DFT results

compound; space group; case; theory; work function [eV]
B2 FeRh; Pm-3m; (110) surface, 17.0 Å film; DFT (PBE); 4.76
Nb2CTe(100) slab; Imm2; 9.6 Å film; DFT (PBEsol); 4.27